DFT results

- Ta₂AlC [No. 160], (11-20) surface plane, 9.2 Å film: r²SCAN work function 3.70 eV
- Y₂Pt₂In [No. 127], (100) surface plane, 15.4 Å film: PBEsol work function 3.30 eV
- Hf₄InC₂Sb, (11-20)-oriented film, about 8 Å thick (on the ordered crystal's own axes), with P for the outermost Sb: N12 work function 3.34 eV
- RhAs [Pnma], (100) surface, 5.6 Å film: WC work function 4.96 eV
- Ca₂Ag₃In₂ [No. 12], (001) surface plane, 19.6 Å film: PBEsol work function 4.01 eV
- TiTaWAl, (110)-oriented film, about 12 Å thick, with Ga for the outermost Al: r²SCAN work function 4.85 eV
- Rh₈Pt, (110)-oriented film, about 11 Å thick ({100} on the underlying cubic axes), with Co for the outermost Rh: r²SCAN work function 4.23 eV
- Ag4SnSe5, (001) film, about 8 Å thick, with Zr for the outermost Sn: HSE06 work function 5.58 eV
- TiTaNbIr [F-43m], (110) surface, 8.9 Å film: r2SCAN+SOC work function 4.46 eV
- Co₂PdNi [No. 187], (11-20) surface plane, 7.7 Å film: LDA work function 4.91 eV
- YSi₂, (110)-oriented film, about 8 Å thick: HSE06 work function 3.83 eV
- TiGe [No. 63], (001) surface plane, 5.5 Å film: r²SCAN work function 4.07 eV
- ordered Zr₀.₅Ti₀.₅C [No. 166], (11-20) surface plane, 9.5 Å film: r2SCAN+rVV10 work function 3.45 eV
- Nb₆VPt [No. 139], (100) surface plane, 11.4 Å film: HSE06 work function 4.47 eV
- Ta4GaAlC2 [P-6m2], (11-20) surface, 4.6 Å film: HSE06 work function 3.81 eV
- HfTaS₃Se, Nb_Ta in a sheet, 1 in 6: PBEsol (remark: doubtful) work function 5.20 eV
- V₅Ge [No. 65], (100) surface plane, 10.3 Å film: PBEsol work function 4.92 eV
- BaCu₂Si [No. 194], (10-10) surface plane, 10.7 Å film: r²SCAN work function 2.79 eV
- Ca₅ZnPb₃ [No. 193], (10-10) surface plane, 8.1 Å film: LDA work function 3.68 eV
- Co₃PdNi₂ [No. 123], (110) surface plane, 3.5 Å film: HISS (remark: doubtful: the cells may be in different spin or electronic states, so their differences needn't come from the stated change) work function 4.32 eV
- Ba₂Sr₇, (10-11)-oriented film, about 10 Å thick ({811} on the underlying cubic axes): optB88-vdW work function 2.45 eV
- Ir₅Rh₄ [No. 139], (001) surface plane, 5.7 Å film: PBEsol work function 5.28 eV
- TiAu, (100)-oriented film, about 14 Å thick, with Ag for the outermost Au: SOGGA work function 4.36 eV
- Sc₄InSnC₂ [No. 187], (11-20) surface plane, 5.0 Å film: HSE06 work function 3.33 eV